Compound  Space group  System  Functional  Remark  Result
cubic CaSc₂O₄  Fd3̄m  -  r²SCAN  -  electronic permittivity 3.78; ionic permittivity 12.6; refractive index 1.94; birefringence 0.000; reflectance below the gap 0.103; electronic polarisability 10.7 Å³ per formula unit
orthorhombic Ba₂YScO₅  Cmc2₁  -  r²SCAN  signs depend on the cell's orientation  piezoelectric strain coefficient (d15) 9.1 pC/N; piezoelectric strain coefficient (d24) 2.8 pC/N; piezoelectric strain coefficient (d31) 0.7 pC/N; piezoelectric strain coefficient (d32) -9.8 pC/N; piezoelectric strain coefficient (d33) 26.9 pC/N
monoclinic Ba₂Cu₂Cd₂S₅  C2/m  -  r²SCAN  -  isochoric specific heat at 298 K 0.329 J/(g K)
cubic Cu₂MoO₄  Fd3̄m  -  r²SCAN  without LO-TO splitting  highest zone-center phonon frequency 738 cm⁻¹
tetragonal Ba₂TeF₂  I4/mmm  -  r2SCAN and r2SCAN+rVV10  -  highest polar longitudinal frequency 337 cm-1
YNiAl4Ge2  R-3m  -  r²SCAN  -  resistivity rise at 300 K 0.40 % per K; resistivity at 77 K 1.4 μΩ cm; resistivity of 8nm wire along best of three axes at 300 K 35 μΩ cm; current weighted mean free path at 300 K 24 nm; Drude lifetime at 300 K 27 fs; electronic thermal conductivity by Wiedemann Franz at 300 K 48 W/(m K)
monoclinic Ba₂Cu(OH)₆  P2₁/c  -  r²SCAN  -  rms displacement along one axis at 298 K (Ba) 0.098 Å; rms displacement along one axis at 298 K (Cu) 0.099 Å; rms displacement along one axis at 298 K (O) 0.118 Å; rms displacement along one axis at 298 K (H) 0.163 Å
monoclinic Ba₂GaSnP  P2₁/m  p-type carriers  r2SCAN+SOC  The undoped crystal's own electrons and holes change the coefficient by 10 μV/K or more up to 10¹⁹ per cm³ at 300 K, up to 10²⁰ at 600 K and up to 10²⁰ at 900 K, and the second set's often at heavier doping and lower temperature too. Those values hang on the gap, and on giving electrons and holes the same relaxation time. r2SCAN usually makes a gap too narrow. HSE06 gives these bands a gap of 0.25 eV  highest power factor over relaxation time (with a coefficient of at least 100 microvolt per K, 300 K) 5.2 ×10¹⁰ W/(m K² s); highest power factor over relaxation time (with a coefficient of at least 100 microvolt per K, 600 K) 12 ×10¹⁰ W/(m K² s)
Li6O(PO4)Br  F-43m  holes  HSE06+SOC  The holes are so heavy that they may hop rather than move in bands, which the calculation assumes  Seebeck coefficient at 600 K (doping 1e+18 per cm³) 894 μV/K; Seebeck coefficient at 600 K (doping 1e+19 per cm³) 696 μV/K; Seebeck coefficient at 600 K (doping 1e+20 per cm³) 498 μV/K; Seebeck coefficient at 600 K (doping 1e+21 per cm³) 298 μV/K
cubic HfS₂  Fd3̄m  -  r²SCAN  -  theoretical least direct gap with spin-orbit coupling 0.90 eV
CuAu-ordered CuAlSe₂  -  p-type carriers  r2SCAN+SOC  -  Seebeck coefficient at 300 K (doping 1e+18 per cm³) 497 μV/K; Seebeck coefficient at 300 K (doping 1e+19 per cm³) 308 μV/K; Seebeck coefficient at 300 K (doping 1e+20 per cm³) 159 μV/K; Seebeck coefficient at 300 K (doping 1e+21 per cm³) 58 μV/K
trigonal CuGaSe₂  P3m1  -  r2SCAN+SOC  The undoped crystal's own electrons and holes change the coefficient by 10 μV/K or more up to 10²⁰ per cm³ at 300 K, up to 10²¹ at 600 K and up to 10²¹ at 900 K, and the second set's often at heavier doping and lower temperature too. Those values, of which some even have their sign reversed, hang on the overlap, and on giving electrons and holes the same relaxation time. r2SCAN can close a real gap. HSE06 gives these bands no gap  undoped Seebeck coefficient (a, 300 K) -21 μV/K; undoped Seebeck coefficient (a, 600 K) -10 μV/K; undoped Seebeck coefficient (a, 900 K) -18 μV/K; undoped Seebeck coefficient (c, 300 K) -61 μV/K; undoped Seebeck coefficient (c, 600 K) -66 μV/K; undoped Seebeck coefficient (c, 900 K) -70 μV/K